Computed values

## Ir2Ru2TiHf2Lu (space group R-3m, No. 166)
r²SCAN results
remark: the magnetic order is undecided
largest atomic moment: 0.13 μB
magnetisation: 0.03 T
size of the spin polarisation at Fermi level: 29 %
lead of parallel spins over the best other order: 0.0 meV per magnetic atom

## MgRuS2O8 (space group C2/m, No. 12)
HSE06 results
formation energy: -1.54 eV/atom

## MnTa48Si15 (space group P1, No. 1)
r²SCAN results
formation energy: -0.44 eV/atom

## TiGaKO4(112) slab (space group I-4, No. 82)
r²SCAN results
surface energy: 0.83 J/m2

## GaB4As5(120) slab (space group I-4, No. 82)
r²SCAN results
surface energy: 1.16 J/m2

## NiTiH3 (space group Cmcm, No. 63)
r²SCAN results
magnetic moment: 0.00 μB/atom

## Sc2SeS (space group R-3m, No. 166)
LDA results
shear modulus: 55 GPa
Young's modulus: 140 GPa

## RuSi(011) slab (space group Pnma, No. 62), slab: large
RPBE results
adsorption energy of H by RPBE: -0.28 eV

## Nb5Zr2Rb2O10 (space group I4/mmm, No. 139)
r²SCAN results
volume: 15.0 Å³/atom

## Zr6Sc4C8SCl3(0001) slab (space group P-3m1, No. 164), slab: large
RPBE results
adsorption energy of H by RPBE: -0.29 eV
adsorption energy of OH by RPBE: 1.23 eV
adsorption energy of H less that of OH by RPBE: -1.52 eV

## BiIrS (space group P213), (210) surface
r²SCAN results
surface energy: 0.99 J/m2

## Nb3SrO6 (space group P6_322, No. 182), double counting: following, kelvin: 600
r2SCAN+DMFT at 600 K, paramagnetic results
paramagnet's gap by DMFT: 0.0 eV
mass enhancement by DMFT: 1.13
electronic heat capacity coefficient γ by DMFT, per formula unit: 9.3 mJ/(mol K²)